{"compound": "c-boron arsenide", "system": "H at an interstitial site (H_i), charge +1, Cs symmetry, local vibrational mode: the highest of 3, an asymmetric B-H-As stretch", "method": "RPBE at r²SCAN's lattice", "remark": "rough, as the stretch pulls hard on its neighbours", "harmonic mode frequency ω (64-site supercell, Brillouin zone sampled at one point) [1/cm]": 2239}
{"compound": "tungsten diselenide (WSe2)", "system": "struck Se lattice atom, 2H stacking, CN = 3 (W), 150-atom cell, 0 K, cell parameters from r2SCAN+rVV10, launched in the [-0.18 -0.82 1 0.12] direction, 50° off the nearest bond, miss distance 0.8 Å from the W atom 4.1 Å in front, one MD trajectory, 51.4 eV PKA", "method": "PBEsol on r²SCAN geometries", "remark": "not checked against measurements", "trajectory's peak potential energy above that of the defect-free crystal [eV]": 35.99}
{"compound": "p(2×2) asymmetric-dimer reconstruction of clean Si(100)", "system": "Cl atom (bonded to Si of the surface; one of 2 alike) of reacted MoCl5 (split into Cl3Mo (on Si) and 2 × Cl (on Si)), adsorption density 0.85 nm⁻²", "method": "PBEsol ΔSCF on r²SCAN+rVV10 geometries", "remark": "its lab check passed, but had no case like this; other products may be lower", "Cl 2p3/2 binding energy (referenced to the vacuum level of the adsorbate-free surface, calibrated to one measured line) [eV]": 203.96}
{"compound": "thermal ALD of CuAl2 on Al/Cu-terminated θ-CuAl2(101) from [Cu(iPr-amd)]2, then Al(CH3)3", "system": "doses: 10 Pa for 2 s then 100 Pa for 10 s, with 5 s purges, iPr-amd: N,N'-diisopropylacetamidinate", "method": "a mean-field microkinetic model on r²SCAN+rVV10//rev-vdW-DF2 (worse than guessing on published processes)", "remark": "this model missed its lab check; growth from the precursor alone may be false; the precursor already loosens a ligand as it lands; the model has no sink for the precursor's carbon, so any that stays limits growth; saturation is unsure, as dense layers rebuild the surface; growth, off the film's composition, with solid C favoured; the amount may depend on the film's assumed reach; the co-reactant alone keeps depositing its own metal", "net GPC (Al, 200 °C) [atoms/nm²]": 1.0, "net GPC (Cu, 200 °C) [atoms/nm²]": 2.3}
{"compound": "2×1-reconstructed Si(001) with all other surface sites terminated by H", "system": "reaction CH3* + H* → CH4(g) (recombinative desorption) at facing atoms of two dimer rows (Si-CH3 and Ge-H), simulation cell of area 2.36 nm²", "method": "r²SCAN+rVV10", "outward dipole moment of the cell at the transition state relative to the unreacted surface [e Å]": 0.03, "q_Hirshfeld(reacting Ge) at the TS [e]": 0.03, "q_Hirshfeld(reacting Si) at the TS [e]": 0.07, "q_Hirshfeld(reacting H) at the TS [e]": -0.01, "q_Hirshfeld(reacting C) at the TS [e]": -0.13, "change in outward dipole moment per cell from the pre-reaction to the post-reaction surface (any gaseous product removed) [e Å]": -0.13}
{"compound": "Ga vacancy-H complex in the near-interface region of Al₂O₃ on As-terminated (001) In₀.₅Ga₀.₅As", "system": "top interface Al₂O₃/In₀.₅Ga₀.₅As(001) with As termination, no. 1, 5.4 Å on the In₀.₅Ga₀.₅As side", "method": "DFT-HSE06", "remark": "one site in one model; a metastable level; this method missed its lab check", "energy of the -1/-2 transition level relative to the valence-band edge of In0.5Ga0.5As [eV]": 0.24}
{"compound": "bare monoclinic ZrO2(-111)", "system": "F atom (bonded to B, and to Zr of the surface; one of 2 alike) of intact adsorbed BF3, coverage 0.75 per nm²", "method": "PBEsol ΔSCF on r²SCAN+rVV10 geometries", "remark": "not checked against measurements", "F 1s XPS chemical shift referenced to the F atom bonded to B in the free BF3 molecule [eV]": -3.65}
{"compound": "CdTe", "space_group": "F-43m", "system": "in shear on (001) along [110], other stresses relaxed", "method": "DFT-r2SCAN", "lowest vibrational frequency of a small supercell strained 31.5% in shear (rigid translations removed, imaginary shown as negative) [THz]": 0.51}